Calculated properties

formula  space group  system  theory  remark  result
rutile GeO2  P42/mnm  As on Ge's site next to Ga on Ge's site, charge 0  r²SCAN  such values missed their lab check  initial-state O 1s BE shift vs. the perfect crystal (avg. of 2 atoms, 1.2 Å from defect center) 0.08 eV; mean O 1s BE shift vs. defect-free bulk in the initial-state approximation (2 atoms 2.4 Å from the defect centre, lower-valued of 2 groups at this distance) -0.40 eV; initial-state O 1s core-level binding energy shift relative to the pristine crystal, averaged over 2 atoms at 2.4 Å from the defect center (higher value of 2 inequivalent site types at that distance) 0.38 eV; initial-state O 1s BE shift vs. the perfect crystal (avg. of 2 atoms, 3.1 Å from defect center) 0.53 eV; initial-state O 1s BE shift vs. the perfect crystal (avg. of 2 atoms, 3.2 Å from defect center) -0.57 eV; initial-state O 1s BE shift vs. the perfect crystal (avg. of 2 atoms, 3.6 Å from defect center) 0.01 eV
pristine Mo(110) after an uptake of 3.6 S atoms nm⁻²  -  recoil ejection of S from the surface, topmost S, bonded to 4 Mo atoms of the slab, initial velocity along the outward normal, 0.84 nm² supercell, T = 0 K  RPBE on r2SCAN geometries  the same calculation in r2SCAN missed its lab check on differences between elements' cohesive energies  rigid dissociation energy for loss of neutral S (no atoms relaxed) 5.99 eV